gaseous CH2NHMe, name: methylaminomethyl radical
functional: PBE0-D3(BJ)//ωB97X-D3(BJ)
IE_ad: 5.94 eV

H/ZnO(10-10) (wurtzite, 11.9 H nm⁻² on the clean surface), reaction H(g) → H(surface), in-plane supercell area: 1.34 nm2
functional: HSE06//r²SCAN+rVV10
remark: not checked against measurements
avg. reaction energy, zero to current coverage: -2.54 eV